r2SCAN predicts that AuGaSb (P-1) has a number of 5d electrons per gold atom in filled states of 9.5, a centroid of the occupied Au 5d PDOS (E<sub>F</sub> = 0) of -5.27 eV, a number of 4s electrons per gallium atom in filled states of 1.4, a centroid of the occupied Ga 4s PDOS (E<sub>F</sub> = 0) of -6.18 eV, a number of 4p electrons per gallium atom in filled states of 2.0 and a centroid of the occupied Ga 4p PDOS (E<sub>F</sub> = 0) of -3.94 eV.

r2SCAN+rVV10 predicts that NpU<sub>2</sub>Cs<sub>3</sub>Se<sub>9</sub> (P-3m1) has a number of 5f electrons per neptunium atom in filled states of 4.0, a centroid of the occupied Np 5f PDOS (E<sub>F</sub> = 0) of -1.05 eV, a number of 4p electrons per selenium atom in filled states of 4.4 and a centroid of the occupied Se 4p PDOS (E<sub>F</sub> = 0) of -1.83 eV.

r2SCAN gives Pt8Cu2Sb (C2/m) a number of 5p electrons per antimony atom in filled states of 3.1 and a centroid of the occupied Sb 5p PDOS (E<sub>F</sub> = 0) of -5.76 eV.

r2SCAN+U+rVV10 gives NiAg<sub>3</sub>Br<sub>8</sub> (C2/m) a number of 4d electrons per silver atom in filled states of 9.6, a centroid of the occupied Ag 4d PDOS (E<sub>F</sub> = 0) of -3.61 eV, a number of 3d electrons per nickel atom in filled states of 8.3, a centroid of the occupied Ni 3d PDOS (E<sub>F</sub> = 0) of -4.04 eV, a number of 4p electrons per bromine atom in filled states of 5.4 and a centroid of the occupied Br 4p PDOS (E<sub>F</sub> = 0) of -2.55 eV.

r2SCAN+rVV10 predicts that Hg<sub>2</sub>PCl (Pmma) has a number of 5d electrons per mercury atom in filled states of 9.9, a normalized first moment of the occupied Hg 5d projected density of states about the VBM of -6.12 eV, a number of 3p electrons per phosphorus atom in filled states of 4.2, a normalized first moment of the occupied P 3p projected density of states about the VBM of -2.27 eV, a number of 3p electrons per chlorine atom in filled states of 5.7 and a normalized first moment of the occupied Cl 3p projected density of states about the VBM of -1.99 eV.

r2SCAN gives NbEuSr<sub>2</sub>O<sub>6</sub> (P2<sub>1</sub>/c) a number of 5d electrons per europium atom in filled states of 1.3, a normalized first moment of the occupied Eu 5d projected density of states about the VBM of -2.90 eV, a number of 4f electrons per europium atom in filled states of 6.2, a normalized first moment of the occupied Eu 4f projected density of states about the VBM of -0.91 eV, a number of 4d electrons per niobium atom in filled states of 2.5 and a normalized first moment of the occupied Nb 4d projected density of states about the VBM of -3.86 eV.

r2SCAN predicts that RbC<sub>4</sub>N<sub>5</sub> (P2<sub>1</sub>/c) has a number of 4p electrons per rubidium atom in filled states of 6.0, a normalized first moment of the occupied Rb 4p projected density of states about the VBM of -8.17 eV, a number of 2p electrons per carbon atom in filled states of 2.6, a normalized first moment of the occupied C 2p projected density of states about the VBM of -4.86 eV, a number of 2p electrons per nitrogen atom in filled states of 3.4 and a normalized first moment of the occupied N 2p projected density of states about the VBM of -2.62 eV.

r2SCAN gives Al<sub>3</sub>RuY<sub>3</sub>Si<sub>2</sub> (P-62m) a number of 3p electrons per silicon atom in filled states of 3.1 and a centroid of the occupied Si 3p PDOS (E<sub>F</sub> = 0) of -2.68 eV.

r2SCAN gives Ga<sub>6</sub>La (P4/nbm) a number of 5d electrons per lanthanum atom in filled states of 2.3, a centroid of the occupied La 5d PDOS (E<sub>F</sub> = 0) of -2.55 eV, a number of 4f electrons per lanthanum atom in filled states of 0.2, a centroid of the occupied La 4f PDOS (E<sub>F</sub> = 0) of -1.95 eV, a number of 4s electrons per gallium atom in filled states of 1.0 and a centroid of the occupied Ga 4s PDOS (E<sub>F</sub> = 0) of -6.76 eV.

r2SCAN gives InCo<sub>2</sub>Sc<sub>3</sub> (P4/mmm) a number of 5p electrons per indium atom in filled states of 2.5 and a centroid of the occupied In 5p PDOS (E<sub>F</sub> = 0) of -2.56 eV.

r2SCAN predicts that InZn<sub>2</sub>TiHf (Amm2) has a number of 5s electrons per indium atom in filled states of 1.2, a centroid of the occupied In 5s PDOS (E<sub>F</sub> = 0) of -6.29 eV, a number of 5p electrons per indium atom in filled states of 2.7 and a centroid of the occupied In 5p PDOS (E<sub>F</sub> = 0) of -2.93 eV.

r2SCAN gives In<sub>2</sub>Ni<sub>4</sub>La<sub>2</sub>Ca (C2/m) a number of 5d electrons per lanthanum atom in filled states of 2.4, a centroid of the occupied La 5d PDOS (E<sub>F</sub> = 0) of -2.02 eV, a number of 4f electrons per lanthanum atom in filled states of 0.2, a centroid of the occupied La 4f PDOS (E<sub>F</sub> = 0) of -1.45 eV, a number of 3d electrons per nickel atom in filled states of 8.9 and a centroid of the occupied Ni 3d PDOS (E<sub>F</sub> = 0) of -1.64 eV.